{"compound": "SrIr2In9", "space_group": "P6/mmm, No. 191", "system": "(11-20) biaxial strain, ε = -2.4%", "method": "MACE-MPA-0 (machine-learned potential)", "strain energy [meV/atom]": 5.064, "average of the two in-plane principal stresses (tension taken as positive) [GPa]": -1.421}
{"compound": "ZnWO4", "space_group": "P2/c, No. 13", "system": "(010) biaxial strain, ε = +1%", "method": "PET-MAD-S 1.6+D3(BJ) (machine-learned potential)", "strain energy [meV/atom]": 1.732, "average of the two in-plane principal stresses (tension taken as positive) [GPa]": 2.531}
{"compound": "MgTi3Ru4", "space_group": "R-3m", "system": "+1% biaxial strain in the (0001) plane", "method": "PET-OMat-S (machine-learned potential)", "strain energy [meV/atom]": 2.472, "average of the two in-plane principal stresses (tension taken as positive) [GPa]": 2.652}
{"compound": "W2SSe2Te", "space_group": "P3m1, No. 156", "system": "(0001) biaxial strain, ε = +1.6%", "method": "optB86b-vdW", "strain energy [meV/atom]": 7.173, "average of the two in-plane principal stresses (tension taken as positive) [GPa]": 3.361}
{"compound": "H4MnO2Cl2", "space_group": "C2/m, No. 12", "system": "+3% strain along the [001] axis, no transverse cell relaxation", "method": "CHGNet 0.3.0 (machine-learned potential)", "remark": "not the ground state; doubtful: it relaxed to a cell whose proportions differ from the given one's by over 8%", "strain energy [meV/atom]": 0.847, "uniaxial stress (tension positive) [GPa]": 0.608}
{"compound": "Ba2Sr4N3H3", "space_group": "C2/m, No. 12", "system": "(010) biaxial strain, ε = +1%", "method": "r2SCAN+rVV10", "strain energy [meV/atom]": 1.023, "average of the two in-plane principal stresses (tension taken as positive) [GPa]": 0.797}
{"compound": "MoS2", "space_group": "P-6m2, No. 187", "system": "(0001) biaxial strain, ε = +1.5%", "method": "PET-OMat-S+D3(BJ) (machine-learned potential)", "strain energy [meV/atom]": 6.371, "average of the two in-plane principal stresses (tension taken as positive) [GPa]": 3.722}
{"compound": "Ga2Te5", "space_group": "I4/m, No. 87", "system": "+2% [100] uniaxial strain", "method": "r²SCAN", "strain energy [meV/atom]": 1.312, "uniaxial stress (tension positive) [GPa]": 0.715}
{"compound": "LaTaN2O", "space_group": "Fmmm, No. 69", "system": "-3% [100] uniaxial strain", "method": "SevenNet-l3i5 (machine-learned potential)", "strain energy [meV/atom]": 10.61, "uniaxial stress (tension positive) [GPa]": -8.025}
{"compound": "ordered ZrS0.2Se1.8", "space_group": "P3m1, No. 156", "system": "-3% biaxial strain parallel to (0001), zero out-of-plane strain", "method": "rVV10", "remark": "doubtful: two programs disagree under rVV10", "strain energy [meV/atom]": 20.46}
{"compound": "SrZn2Sb2", "space_group": "P-3m1", "system": "-1.2% uniaxial strain along [1-100]", "method": "PET-MAD-S 1.6 (machine-learned potential)", "strain energy [meV/atom]": 0.925, "uniaxial stress (tension positive) [GPa]": -0.888}
{"compound": "tetragonal SrRuO3", "space_group": "I4/mcm, No. 140", "system": "(100) biaxial strain, ε = -1.2%", "method": "PET-OMat-S (machine-learned potential)", "strain energy [meV/atom]": 2.866, "average of the two in-plane principal stresses (tension taken as positive) [GPa]": -3.111}
{"compound": "Nb3MoCu2Al6", "space_group": "P3m1, No. 156", "system": "strained +3% in shear between [11-20] and [0001]", "method": "SevenNet-0 (machine-learned potential)", "strain energy [meV/atom]": 1.694, "shear stress σ_s [GPa]": 1.211}
{"compound": "ordered Ta1.5Nb0.5O3", "space_group": "P-1, No. 2", "system": "+2.4% [100] uniaxial strain", "method": "PET-OMAD-S (machine-learned potential)", "strain energy [meV/atom]": 5.286, "uniaxial stress (tension positive) [GPa]": 5.347}
{"compound": "TiMo3", "space_group": "Fm-3m, No. 225", "system": "(111) biaxial strain, ε = +1%", "method": "EAM (force field)", "strain energy [meV/atom]": 3.741, "average of the two in-plane principal stresses (tension taken as positive) [GPa]": 3.695}
{"compound": "Co4Pd3Ni3", "space_group": "P3m1, No. 156", "system": "-2% [11-20] uniaxial strain", "method": "SevenNet-l3i5 (machine-learned potential)", "strain energy [meV/atom]": 3.363, "uniaxial stress (tension positive) [GPa]": -4.524}